Computed values

When an unsupported 8-cation-layer (101) slab cleaved from ferroelectric o-Hf0.5Zr0.5O2 (Pca21) (polarization along c, alternating Hf and Zr planes, 2 O per 37 Å² cell on each surface replaced by 2 F each) is calculated with PBEsol on r2SCAN+rVV10 geometries (remark: not checked against measurements; it may have no barrier to the lower form; only metastable), the ΔE_vac (P+ surface minus P− surface) is -0.93 eV.